crystal & space group & case & functional & result \\
\hline
MoN3TcW3 & P3m1 & - & r²SCAN & ΔE_f -0.3 eV atom⁻¹ \\
AlNiS2 & Cmmm & - & r²SCAN & net magnetization 0.0 μB per atom \\
Ru4SnSi3 & R3 & no spin & r²SCAN & ΔE_f -0.4 eV atom⁻¹ \\
KAs4O6F & P6mm & - & r²SCAN+rVV10 & density ρ 3.58 g/cm^3; formation energy ΔE_cp relative to the most competing phases 68 meV atom⁻¹; cohesive energy 4.10 eV atom⁻¹ \\
MgO6Sr2Te & C2/m & - & r²SCAN & density ρ 5.65 g/cm^3; formation energy ΔE_cp relative to the most competing phases -64 meV atom⁻¹; cohesive energy 5.01 eV atom⁻¹ \\
ordered Rb0.75Na0.25BeAs & Cm & - & r²SCAN+rVV10 & net magnetization 0.0 μB per atom \\
LuHfAs2 & P-4m2 & - & r²SCAN & net magnetization 0.0 μB per atom \\
Tl2NiPdCl6 & Fm-3m & - & r²SCAN+rVV10 & theoretical E_gap 0.5 eV \\
CdO3Sb & R3 & - & HSE & theoretical minimum direct band gap 3.09 eV \\
CoBe3 & P3m1 & - & r²SCAN & atomic volume 8 Å³/atom \\
Ca4MnO5 & R-3m & - & HSE & net magnetization 0.0 μB per atom \\
ClHS & P-4 & - & r²SCAN+D4 & ΔE_f -0.2 eV atom⁻¹ \\
Pt2RbRhS6 & P-31m & - & r²SCAN+rVV10 & energy released on O2 uptake 4.71 eV per molecule; O2 mass uptake (step 1) 2.8 % \\
BiThTe & P4/nmm & - & r²SCAN+rVV10 & ΔE_f -1.1 eV atom⁻¹ \\
Cs2Mn2O9Se2 & R3m & - & r²SCAN+U & maximum on-site magnetic moment 2.61 Bohr magnetons; volume magnetization μ_0M 0.00 T; energy change from FM to the most stable non-FM ordering -61 meV per magnetic atom \\
Ag2B4O7 & P-6 & - & r²SCAN+rVV10 & atomic volume 10 Å³/atom \\